DFT results

| Compound | Symmetry | Case | Functional | Remark | Result |
|---|---|---|---|---|---|
| CsKAs | R3̄m, no. 166 | (0001) face | r2SCAN+rVV10 | - | surface energy 0.17 J/m2 |
| LaTcO₅ | Cmcm, no. 63 | - | HSE06 | - | calculated least direct gap 3.08 eV; calculated band gap with spin-orbit coupling 2.96 eV |
| Ag2HgGeTe2S2 | C2 | - | G₀W₀@r2SCAN, with spin-orbit coupling where it matters, at 300 K | - | density-of-states mass of the holes by G0W0 0.49 mₑ |
| ZnAl2SnSb4 | I-4 | - | HSE06 | - | calculated least direct gap 1.00 eV; calculated band gap with spin-orbit coupling 0.59 eV |
| W₂CuAl₅ | P4̄m2, no. 115 | gap: HSE06, wavelength: 365, period: 100, width: 30, height: 150 | an index that was given by hand | with an index that was given by hand | wire-grid transmittance at 365 nm 58 %; film's refractive index n at 365 nm 4.00; film's extinction coefficient k at 365 nm 2.50 |
| K₂MgSb | P4/nmm, no. 129 | - | r²SCAN | - | volume 41.9 Å³/atom |
| Ni₂Ir₂Pt | C2/m, no. 12 | wavelength: 633, thickness: 10 | r²SCAN | - | mean absorption of a small sphere in water from 400 to 700 nm 8.4 μm² per μm³; mean absorption of a small sphere in water from 700 to 1350 nm 1.7 μm² per μm³; mean ε2 of the transitions between bands from 800 to 2500 nm 115.9 |
| KSr₃Ta₄O₁₂ | Im3̄, no. 204 | - | r²SCAN | - | contrast of the reflectance between polarisations at 633 nm 0 points; mean ε2 of the transitions between bands from 800 to 2500 nm 0.3; mean absorption of a small sphere in water from 700 to 1350 nm 56.4 μm² per μm³; mean absorption of a small sphere in water from 400 to 700 nm 8.6 μm² per μm³ |
| AlBS3 | Cc | (110) surface | r²SCAN | - | surface energy 0.38 J/m2 |
| Li₅C₁₆F₃ | P321, no. 150 | - | r²SCAN | - | bulk modulus 127 GPa |
| ZrZnGa₄Al₁₀ | P4/mmm, no. 123 | - | r²SCAN | - | bulk modulus 93 GPa |
| GaAlSb2 | R3m | carriers: electrons, level: amset-hse06, length: 16, thickness: 5, oxide: 1, gates: 2, supply: 0.7, off: -8 | DEVSIM, from AMSET on HSE06's bands | with a gap too narrow to bar tunnelling | on-current of the n-type transistor 1519 μA/μm |
| Pt2TiO6 | P321 | (02-21) surface | r2SCAN+U | may be polar | surface energy 1.76 J/m2 |
| TaSi₂ | I4/mmm, no. 139 | (001) face | r²SCAN | - | surface energy 1.94 J/m2 |
| YTiTaO₆ | P2₁/c, no. 14 | (110) face | r²SCAN | - | surface energy 1.32 J/m2 |
| MgAl₂GeAs₄ | I4̄, no. 82 | - | r²SCAN | - | shear modulus 37 GPa; Young's modulus 93 GPa |